S1 Se1 Sn1 (C2/m) / r2SCAN+D3(BJ) / formation energy -0.5 eV atom⁻¹
S3 Se5 V3 Zr1 (Cm) / rev-vdW-DF2 / formation energy -0.9 eV atom⁻¹
Ag2 Ba2 S2 Se1 (C2/m) / GGA-PBEsol / formation energy -1.2 eV atom⁻¹
Cr7Ge (Pm-3) / RPA@r2SCAN / formation energy 0.0 eV atom⁻¹
C1 Se8 Si3 (C2) / vdW-DF2 / formation energy 0.0 eV atom⁻¹
LaInH6 (R-3m) / GGA-PBEsol / formation energy 0.0 eV atom⁻¹
Pt2 Ru1 Si4 W2 (P3m1) / r²SCAN / formation energy -0.2 eV atom⁻¹
Ti7Co (Im-3m) / r2SCAN+rVV10 / formation energy 0.1 eV atom⁻¹
Ga2 Ge1 N1 (P6$_3$/mmc) / RPA@r2SCAN / formation energy 0.2 eV atom⁻¹
Ca1 P1 Pt1 (Pmc2$_1$) / r²SCAN / formation energy -1.3 eV atom⁻¹
Fr3HBr2 (P-3m1) / HSE / formation energy -1.3 eV atom⁻¹
Mg1 Sc2 Te4 (R$\bar{3}$m) / rev-vdW-DF2 / formation energy -1.1 eV atom⁻¹
Fe1 Mn7 (I4/mmm) / GGA-PBEsol / formation energy 0.0 eV atom⁻¹
W3N (P6322) / WC (remark: doubtful: it includes the strain energy of another functional's geometry) / formation energy -0.2 eV atom⁻¹
S6 Ta3 Tl2 (R32) / AM05 (remark: doubtful: it includes the strain energy of another functional's geometry) / formation energy -1.0 eV atom⁻¹
Co1 Fe3 Ni4 (P4/mmm) / GGA-PBEsol / formation energy 0.0 eV atom⁻¹